Calculated properties

Task: estimate the DFT-r2SCAN result for a neutral vacant Te site (site 1 of 4) in CdTe4Zn3 (R3m, no. 160) (32-atom supercell, elemental reference states).
Answer: formation energy E_f 3.1 eV

Q: What does DFT-PBEsol give for substitutional Sb on the S site in BCu2InS4 (I-4, no. 82) (1/20 substitution)?
A: The net spin magnetization integrated over the cell is 0.954 Bohr magnetons and the largest local spin magnetic moment μ_spin is 0.106 Bohr magnetons.

Q: What does DFT-PBEsol give for substitutional Zn on the Cd site in CdCl3Fr (Pm-3m, no. 221) (1/8 substitution)?
A: The substitutional energy is 0.2 eV.

Q: What does HSE12+SOC give for Mo5Ta3 (Im-3m, no. 229)?
A: The D(E) averaged from about 0.4 eV below to about 0.4 eV above EF is 0.404 states/eV per atom.

Q: What does rev-vdW-DF2 give for Ca5Pd4Rh (P4/mmm, no. 123)?
A: The calculated electronic band gap is 0.0 eV.

Q: What does MACE-MPA-0 (machine-learned potential) give for the CuGa4Rh3(100) surface (I4/mmm, no. 139) (8.0 Å thick film)?
A: The surface energy per unit area is 0.9 J/m².

Q: What does MACE-MPA-0 (machine-learned potential) give for the AuV5(100) surface (Cmmm, no. 65) (4.4 Å thick film)?
A: The surface energy per unit area is 2.1 J/m².

Task: estimate the DFT-r2SCAN result for the As2BIn3Sb2(010) surface (Cm, no. 8) (4.2 Å thick film).
Answer: surface energy per unit area 0.4 J/m²

Task: estimate the DFT-HSE06 result for the Mg2O7Ta2(010) surface (P-1, no. 2) (10.3 Å thick film).
Answer: calculated electronic band gap 5.7 eV

Task: estimate the evGW0@r2SCAN result for As substituting for Te in KAuTe2 (P4/mbm) (1 in 16).
Answer: calculated widest DOS gap near the Fermi level EF 1.112 eV and calculated energy gap between occupied and unoccupied states 1.112 eV

Q: What does DFT-r2SCAN give for substitutional As on the Si site (next to 2 Si and 6 Zr) in zirconium disilicide (ZrSi2) (C2/c, no. 15) (1/20 substitution)?
A: The a is 3.697 Å, the length of lattice vector b is 14.91 Å, the c-axis lattice parameter is 3.664 Å, the average distance from the impurity site to the 8 nearest atoms is 2.744 Å and the ΔV/V (per-atom volumes) is 0.508 %.

Q: What does DFT-PBEsol give for Mg2CoSn (P63/mmc)?
A: The D(E) averaged from about 0.4 eV below to about 0.4 eV above EF is 0.638 states/eV per atom.

Q: What does DFT-HSE06 give for CsAgRuBr5Cl (P1) (remark: doubtful: the cells may be in different spin or electronic states, so their differences needn't come from the stated change)?
A: The largest local spin magnetic moment μ_spin is 1.571 Bohr magnetons.

Task: estimate the DFT-HSE06 result for a thin (110)-oriented layer of Ge3Ti2Zn (thickness ≈ 8 Å, indices referred to the ordered cell, Zr substituted for the outermost Ti).
Answer: vacuum work function 3.9 eV

Task: estimate the DFT-HSE06 result for the CdMgO2(010) surface (Pmmn, no. 59) (4.5 Å thick film).
Answer: ⟨dNN⟩ 2.158 Å, slab thickness d between the centres of the outermost atoms 2.369 Å and shortest interatomic contact 2.076 Å

Q: What does EAM (force field) give for CoCu2Ni4 (C2/m, no. 12)?
A: The GH is 77.00 GPa, the Young's modulus (Voigt–Reuss–Hill average) is 199.6 GPa, the highest zone-center phonon frequency of the computed cell is 288.6 cm^-1, the mixing energy relative to Co5Cu2 and Ni5Cu2 in the C2/m structure is 0.239 meV atom⁻¹, the isotropic Poisson ratio (VRH) is 0.296 and the polycrystalline longitudinal elastic wave velocity vl is 5.457 km s⁻¹.

Task: estimate the r2SCAN+D3(BJ) result for Al2GaS3 (C2/m, no. 12).
Answer: hole conductivity effective mass (directional harmonic mean) 1.786 m0 and mixing energy relative to GaS and AlS in the C2/m structure -9.865 meV atom⁻¹

Task: estimate the PBEsol+SOC result for substitutional Mg on the Bi site in Bi2O6Sr (P-31m, no. 162) (1/6 substitution).
Answer: net spin magnetization integrated over the cell 3 Bohr magnetons, largest local spin magnetic moment μ_spin 0.391 Bohr magnetons and maximum absolute local orbital moment 0.001 Bohr magnetons

Q: What does SCAN+rVV10 give for Au2K2Te4Zr (C222, no. 21)?
A: The V/N is 31 Å³ per atom.

Q: What does DFT-PBEsol give for a neutral O vacancy (site 3 of 3) in Sr3Ta2O7 (I4/mmm) (24-atom cell)?
A: The D(E) averaged from about 0.4 eV below to about 0.4 eV above EF is 0.324 states/eV per atom.

Q: What does N12 give for N3YZr2 (P-3m1, no. 164)?
A: The D(E) averaged from about 0.4 eV below to about 0.4 eV above EF is 0.284 states/eV per atom.

Task: estimate the DFT-HSE06 result for a neutral vacant Co site in CoMoP (Pnma, no. 62) (24-atom supercell).
Answer: D(E) averaged from about 0.4 eV below to about 0.4 eV above EF 0.432 states/eV per atom

Task: estimate the HSEsol result for substitutional Mo on the W site in MnN2W (P63/mmc, no. 194) (1/8 substitution).
Answer: net spin magnetization integrated over the cell 39.26 Bohr magnetons and largest local spin magnetic moment μ_spin 4.053 Bohr magnetons

Q: What does DFT-PBEsol give for neutral As on the Ni site in AsCaNi2Si (I4mm, no. 107) (25-atom supercell, elemental reference states)?
A: The formation energy E_f is 1.9 eV.

Task: estimate the MACE-MPA-0+D3(BJ) (machine-learned potential) result for substitutional Be on the Zn site in zinc telluride (ZnTe) (1/16 substitution).
Answer: substitutional energy 0.3 eV

Q: What does DFT-HSE06 give for the HfPo(11-20) surface (P63/mmc, no. 194) (9.3 Å thick film) (remark: doubtful: it includes the strain energy of another functional's geometry)?
A: The surface energy per unit area is 0.7 J/m².

Q: What does DFT-PBEsol give for MgLi2SiSTe3 (Cm)?
A: The ε∞ (isotropic average) is 6.242 and the zero-frequency electronic refractive index (directional average) is 2.498.

Task: estimate the HISS result for the In5Sn6(110) surface (C2/m, no. 12) (5.4 Å thick film).
Answer: D(E) averaged from about 0.2 eV below to about 0.2 eV above EF 0.399 states/eV per atom

Q: What does LAK give for the (100) surface plane of mercury sulfide (HgS) (Pmn21, no. 31) (15.3 Å thick film) (remark: doubtful: it includes the strain energy of another functional's geometry)?
A: The surface energy per unit area is -0.1 J/m².

Q: What does rVV10 give for Mo3S6Se4W2 (Cm, no. 8) (remark: without LO-TO splitting)?
A: The highest optical phonon frequency at Γ is 410 cm^-1.

Q: What does BEEF-vdW give for Hf3MgN (Cmcm, no. 63) (remark: doubtful: it includes the strain energy of another functional's geometry)?
A: The formation energy from the elements is -0.6 eV/atom.

Task: estimate the DFT-PBEsol result for AlGa3La4 (C2/m, no. 12).
Answer: polycrystalline longitudinal elastic wave velocity vl 4.032 km s⁻¹, aggregate shear-wave velocity VS 2.324 km s⁻¹ and θD from elastic constants 264.6 K